First-principles data

free-standing Hf₀.₅Zr₀.₅O₂ slab (parent phase: tetragonal P42/nmc, orientation: (112), cation layers: 7), indices based on a 3.6 × 3.6 × 5.2 Å unit cell, layered Hf/Zr ordering, bare surfaces; PBEsol on r²SCAN+rVV10 geometries (remark: not checked against measurements; it may have no barrier to the lower form; only metastable); surface energy σ (mean of both faces) 1.56 J/m2; absolute difference in E_vac between the top and bottom surfaces 0.12 eV
free-standing (111) slab of cubic (Fm-3m) ZrO₂ with 5 cation layers, in-plane lattice strained +3% biaxially, without adsorbates, symmetry held; LDA on r²SCAN+rVV10 geometries (remark: not checked against measurements; keeps its phase only while its symmetry is held); surface energy σ (mean of both faces, relative to the equally strained crystal) 1.49 J/m2; energy relative to the unstrained bulk monoclinic (P21/c) phase 624.6 meV per cation; absolute difference in E_vac between the top and bottom surfaces 0.00 eV